Computed values

| crystal | space group | system | functional | remark | result |
|---|---|---|---|---|---|
| 3C-SiC | F-43m | interstitial H, charge +1 | r²SCAN | its structure depends on the supercell's size | d(H–C) to the closest C atom 1.11 angstrom; d(H–Si) to the closest Si atom 1.78 angstrom; interatomic distance r(H–Si) to the 2nd through 3rd closest Si atoms 2.07 angstrom; d(H–C) for the 2nd closest C atom 2.08 angstrom; H–C distance (3rd to 4th nearest C atoms) 2.36 angstrom |
| adsorbate-free Si(100) with buckled Si-Si dimers in a p(2×2) arrangement | - | O atom (bonded to C, and to Si of the surface) of intact adsorbed EtCOOH, coverage 0.85 per nm² | PBEsol ΔSCF on r²SCAN+rVV10 geometries | - | oxygen 1s ionisation energy referred to the adsorbate-free surface's vacuum level after calibration against a single measured line 536.22 eV |
| amorphous In-Ga-Zn-O (In:Ga:Zn = 2:1:1) | - | O atom (bonded to 2 In, 1 Ga and 1 Zn at 1.93 to 2.42 Å), defect-free, quenched sample 4 | r²SCAN | such values missed their lab check; a learned potential made the glass | ¹⁷O quadrupolar coupling constant C_Q -1.94 MHz; electric-field-gradient (EFG) asymmetry η 0.88 |
| clean TiN (100) facet | - | tetrakis(dimethylamido)hafnium adsorbed on a full inhibitor layer of butanethiol (bound by BuSH → C4H9S* + ½ H2; 5.6 per nm²), less one molecule per cell,, 1.78 nm² cell | optB88-vdW//r²SCAN+rVV10 | not checked against measurements; its electronic state is in doubt; the reference layer relaxed to a lower form | adsorption energy for molecular (undissociated) adsorption, negative if favourable -0.84 eV |
| amorphous SiO2 surface with 1.4 free OH/nm² | - | etch step (*O)2SiF2 + HF(g) → (*O)SiF3 + *OH (HF breaking the Si-O back bond, with a neighbouring group of the surface as the proton's relay; once the site has reacted with 1 HF), at the Si that starts bonded to F at 1.58, F at 1.58, O at 1.59 and O at 1.60 Å, whose 1.60 Å bond breaks, 1.45 nm² cell | transition-state theory on r²SCAN+rVV10 | this method missed its lab check on barriers; one patch of a glass that a learned potential made; one site of one small amorphous model; other bonds change too; the surface is metastable, as it has a lower form | log10 of the rate of passage through the TS in s⁻¹ per free site from the gas-phase reactant at 1 Torr and 25 °C -11.4; log10 of the rate of passage through the TS in s⁻¹ per free site from the gas-phase reactant at 1 Torr and 250 °C -5.1; log10 of the rate of passage through the TS in s⁻¹ per free site from the gas-phase reactant at 1 Torr and 600 °C -1.7; log10 k (k in s⁻¹, reaction from the adsorbed state, 25 °C) -8.8; log10 k (k in s⁻¹, reaction from the adsorbed state, 250 °C) 0.4; log10 k (k in s⁻¹, reaction from the adsorbed state, 600 °C) 5.3 |
| bare amorphous Al2O3 | - | reaction Al(CH3COO)2* + CH3COOH(g) → Al(CH3COO)3* + H* (on O) at a top Al atom (originally bonded to 3 O), 1.11 nm² cell | ωB97M-V//r²SCAN+rVV10 | not checked against measurements; one patch of a glass that a learned potential made | energy of reaction for ligand uptake -1.61 eV |
| Si_Hf substitutional defect in the TaN(001)/m-HfO2(001)/TaN(001) heterostructure | - | 2.5 Å from the electrode's outer plane at interface 1, at a site bonded to 1 N + 6 O, 7.5×10¹³ per cm² | PBEsol | one site in one model | ΔN_Bader of the electrode due to the defect (positive for electrons gained) 0.16; Bader charge on Si 3.10 e |
| gaseous ZnClI | - | name: chloroiodozinc | ωB97X-D3(BJ) | - | distance between the zinc and chlorine atoms 2.092 angstrom; distance between the zinc and iodine atoms 2.389 angstrom; Cl-Zn-I bond angle 180 deg |